* rhombohedral CdCoTe2 [R3m, no. 160]: LDA (remark: not the ground state) ΔHf 0.07 eV atom⁻¹
* rhombohedral NaLi3Sb2Nb2O12 [R3, no. 146]: MACE-MPA-0 (machine-learned potential) ΔHf -2.19 eV atom⁻¹
* monoclinic GeSiO4 [C2, no. 5]: RPBE (remark: doubtful: it includes the strain energy of another functional's geometry) ΔHf -1.91 eV atom⁻¹
* chalcopyrite CdSiAs2: LDA ΔHf -0.10 eV atom⁻¹; vs experiment: formation enthalpy -74.5 kJ/mol
* tetragonal CsTlClI [P4mm, no. 99]: PET-MAD-S 1.6 (machine-learned potential) ΔHf -1.55 eV atom⁻¹
* antifluorite Ir2P: r2SCAN+rVV10 (remark: doubtful: it includes the strain energy of another functional's geometry) ΔHf -0.46 eV atom⁻¹
* orthorhombic VCr3B3C [Amm2, no. 38]: PET-OMat-S (machine-learned potential) ΔHf -0.44 eV atom⁻¹
* monoclinic SnGe2O6 [C2, no. 5]: r2SCAN ΔHf -1.66 eV atom⁻¹
* rhombohedral GeSb2SeTe3 [R3m, no. 160]: PET-OMat-S (machine-learned potential) (remark: doubtful: it includes the strain energy of another functional's geometry) ΔHf -0.12 eV atom⁻¹
* defect chalcopyrite ZnGa2Te4: PET-OMAD-S (machine-learned potential) ΔHf -0.33 eV atom⁻¹
* trigonal CdHgSTe [P3m1, no. 156]: SevenNet-l3i5 (machine-learned potential) ΔHf -0.29 eV atom⁻¹
* orthorhombic Ag3PS4 [Pmn21, no. 31]: PBEsol ΔHf -0.20 eV atom⁻¹
* tetragonal MgAs2O6 [P42/mnm, no. 136]: PBEsol ΔHf -1.63 eV atom⁻¹
* monoclinic HfInC2 [P2/m, no. 10]: PBEsol ΔHf 0.38 eV atom⁻¹
* rhombohedral NaLiTa2O6 [R3, no. 146]: PBE (remark: doubtful: it includes the strain energy of another functional's geometry) ΔHf -2.62 eV atom⁻¹
* B1 HfN: PBE ΔHf -1.68 eV atom⁻¹; vs experiment: formation enthalpy -88.24 kcal/mol (cubic)
* monoclinic Cd3SSeTe [Cm, no. 8]: PBE+D3 (remark: doubtful: it includes the strain energy of another functional's geometry) ΔHf -0.57 eV atom⁻¹
* trigonal AlGaTeSe [P3m1, no. 156]: PBE+D4 ΔHf -0.48 eV atom⁻¹
* monoclinic NbSnS4 [P2/m, no. 10], two-dimensional (2D) nanosheet, 1-layer: r2SCAN+D3(BJ) ΔHf -0.77 eV atom⁻¹
* rhombohedral LiNO3 [R-3c, no. 167]: AM05 (remark: doubtful: it includes the strain energy of another functional's geometry) ΔHf -1.01 eV atom⁻¹; vs experiment: formation enthalpy -482 kJ/mol (298 K)
* cubic Ta3NbC4 [Pm-3m, no. 221]: r2SCAN ΔHf -0.72 eV atom⁻¹
* cubic ZrIn3N4 [Pm-3m, no. 221]: PBE ΔHf -0.04 eV atom⁻¹
* monoclinic RuNiGe2 [P21, no. 4]: AM05 (remark: doubtful: it includes the strain energy of another functional's geometry) ΔHf -0.34 eV atom⁻¹
* orthorhombic W2MoSi6 [C222, no. 21]: PBE (remark: doubtful: it includes the strain energy of another functional's geometry) ΔHf -0.33 eV atom⁻¹
* tetragonal Co2ZrSi2 [I4/mmm, no. 139]: revPBE (remark: doubtful: it includes the strain energy of another functional's geometry) ΔHf -0.75 eV atom⁻¹
* trigonal SnSTe [P3m1, no. 156], two-dimensional (2D) nanosheet, 1-layer: PET-MAD-S 1.6 (machine-learned potential) (remark: doubtful: it includes the strain energy of another functional's geometry) ΔHf -0.22 eV atom⁻¹
* hexagonal Hf3ZnCo2Ga3 [P-6, no. 174]: LDA (remark: doubtful: it includes the strain energy of another functional's geometry) ΔHf -0.58 eV atom⁻¹
* trigonal Sn2Si4C3Ge3 [P3m1, no. 156]: PET-OMAD-S (machine-learned potential) ΔHf 0.39 eV atom⁻¹
* ZrSnSeS3, two-dimensional (2D) nanosheet: PET-MAD-S 1.6 (machine-learned potential) ΔHf -1.07 eV atom⁻¹
* B2 RuAl [Pm-3m]: PBE ΔHf -0.64 eV atom⁻¹; vs experiment: formation enthalpy -120 kJ/mol
* orthorhombic Ca8Bi4SO [Cmmm, no. 65]: PBEsol+D3(BJ) ΔHf -1.57 eV atom⁻¹
* wurtzite AlP: PET-OMAD-S (machine-learned potential) ΔHf -0.56 eV atom⁻¹; vs experiment: AlP (F-43m): formation enthalpy -39.8 kcal/mol (298 K)